DFT results

The etch step (*Si)2(*SiH)Si(NH2) + HF(g) + H2O(g) → (*Si)(*SiH)SiF(NH2) + *SiH + H2O(g) (HF breaking the Si-Si back bond, with H2O as the proton's relay) on (100)-oriented silicon (2×1 surface, 1 NH2 + 1 H on each dimer, all NH2 on one side of the dimer row) (1.18 nm² cell) was studied in r²SCAN+rVV10, where its ν_imag(TS) (lower bound) equals 913 cm^-1.
P on N's site next to a vacancy of N in wurtzite GaN [P63mc] (in its lowest form at each charge) was studied in HSE (remark: not checked against measurements), where its ΔEf (q = -1, EF = E_VBM) at a hydrostatic volume change ΔV/V0 = -1.5% equals 236 meV, its ΔEf (q = -1, EF = E_VBM) at a hydrostatic volume change ΔV/V0 = +1.5% equals -241 meV, its change in defect formation energy at -2% biaxial strain in the (001) plane for charge state -1, with the Fermi level at the VBM equals 242 meV, its change in defect formation energy at +2% biaxial strain in the (001) plane for charge state -1, with the Fermi level at the VBM equals -503 meV, its change in defect formation energy at -1% strain under uniaxial stress along [100] for charge state -1, most favorable orientation, Fermi level at the VBM equals -90 meV and its change in defect formation energy at +1% strain under uniaxial stress along [100] for charge state -1, most favorable orientation, Fermi level at the VBM equals -143 meV.
wurtzite AlN with Zr on 18.8% of the cation sites and compensating vacancies on 6.25% of the cation sites (stress-free, one quasi-random Al36Zr9N48 cell, single domain) was studied in r²SCAN (remark: not checked against measurements), where its piezoelectric tensor component e33 equals 1.84 C/m2, its piezoelectric tensor component e31 equals -0.49 C/m2, its piezoelectric tensor component e15 equals -0.28 C/m2 and its e31,eff of a substrate-clamped thin film equals -1.29 C/m2.
An O atom (bonded to 1 In and 3 Zn; 3.82 Å from the defect) at interstitial H (charge -1; as H on metal; nearest metals Zn at 1.7 Å, Zn at 1.9 Å, In at 2.5 Å, Zn at 2.6 Å and Zn at 2.7 Å) in indium zinc oxide (amorphous, 1 In per 5 Zn) was studied in r²SCAN (remark: not checked against measurements; a learned potential made the glass; usually not the lowest form at this charge; without the cell's charged background, about 0.2 eV higher per unit of positive charge; with the core hole its sign may differ), where its O 1s binding energy shift without final-state effects, relative to the O average in the defect-free film equals 0.22 eV and its O 1s BE shift (initial state only, same atom, defective minus pristine) equals -0.02 eV.
Lithium at an interstitial site in InP (charge +1, no free-carrier scattering, 1e20 defects/cm³) was studied in HSE06 (partly with r²SCAN force constants) + T-matrix and Boltzmann transport (remark: the same calculation in r2SCAN missed its lab check on dopants that give free carriers; the defect's scattering is probably a little low), where its average inverse relaxation time for phonon-defect scattering at 0.5 THz equals 0.0085 ns⁻¹, its average inverse relaxation time for phonon-defect scattering at 1 THz equals 0.24 ns⁻¹, its average inverse relaxation time for phonon-defect scattering at 1.5 THz equals 2.8 ns⁻¹, its average inverse relaxation time for phonon-defect scattering at 2 THz equals 23 ns⁻¹ and its average inverse relaxation time for phonon-defect scattering at 3 THz equals 36 ns⁻¹.
an Mg(0001) substrate with a pseudomorphic Zr coating was studied in r²SCAN+rVV10, where its ε = (a∥ − a0)/a0, with a0 from the film's own hcp (0001) equals -1.8 %.
Within r²SCAN on PBEsol geometries, randomly distributed C interstitials in TiSi2 [Fddd] (2.9 per 100 lattice sites) is found to have an approx. Ti share of PDOS(EF) of 82 %, an approx. Si share of PDOS(EF) of 17 % and an approx. C share of PDOS(EF) of 1 %.
Within transition-state theory on r²SCAN+rVV10, the reaction O-[C3H9Si]* + Hf(NMe2)4 → O-Hf(NMe2)3* + [C3H9Si]NMe2 (Hf(NMe2)4 = tetrakis(dimethylamido)hafnium) at a full inhibitor layer of (dimethylamino)trimethylsilane (bound by SiMe3(NMe2) + H* → SiC3H9* + C2H7N; 2.5 per nm²), less one molecule per cell, on model Ru native oxide: disordered RuO2 overlayer on Ru(0001), 3.8 OH per nm² (1.57 nm² cell, gas at 10 Pa) (remark: not checked against measurements; from a constrained structure, not a true saddle; its electronic state is in doubt; one patch of a glass that a learned potential made; other bonds change too; the top may be a constrained point on the way into the layer; with estimated vibrations) is found to have a lg(r_net / s⁻¹) per site, competing pathways excluded, T = 150 °C of -23.8, a lg(r_net / s⁻¹) per site, competing pathways excluded, T = 250 °C of -20.2 and a lg(r_net / s⁻¹) per site, competing pathways excluded, T = 350 °C of -17.8.
Within transition-state theory on HSE06-D3(BJ)//r²SCAN+rVV10, dicarbonyl(methylcyclopentadienyl)(nitrosyl)molybdenum adsorbed on β-Si3N4(0001) surface with OH and NH densities of 6.0 and 6.0 nm⁻², respectively (1.50 nm² cell, gas at 10 Pa) (remark: not checked against measurements; the slab has a lower form) is found to have a base-10 logarithm of the equilibrium fractional coverage of the intact adsorbate at 250 °C, without reactions of -6.8.
Within HSE06-D3(BJ)//r²SCAN+rVV10, pyridine adsorbed on hydroxylated monoclinic ZrO2(-111), with 4.5 bridging OH per nm² (1.33 nm² cell) (remark: not checked against measurements; includes a rearrangement of the surface) is found to have an adsorption energy for molecular (undissociated) adsorption, negative if favorable of -1.36 eV.
An O atom (bonded to 1 Si at 1.65 Å and 2 Hf at 2.12 to 2.35 Å; bonded to the added Si; 4.4 Å into the amorphous HfO2 from the electrode's outer plane) at Si on Hf's site (3.4 Å into the amorphous HfO2 from the electrode's outer plane) in a stack of amorphous HfO2 and amorphous SiO2 between TiN(001) electrodes with 1.7 more O per nm² was studied in r²SCAN (remark: one small model of the interface; includes a wider rearrangement of the stack), where its net atomic charge of O from Bader analysis of the ground state equals -1.54 e and its increase in electron population on the core-hole atom from states within about 1 eV of the Fermi energy equals 0.00.
Within r²SCAN on r²SCAN+rVV10 geometries, reacted AlMe (turned into CH4Al (with H from the slab, on O)) on hydroxylated α-Al2O3(0001) slab carrying 15.3 bridging OH groups per square nanometer of surface (coverage 0.73 per nm²) (remark: other products may be lower) is found to have a change in vacuum level on adsorption (after minus before) of 0.61 eV.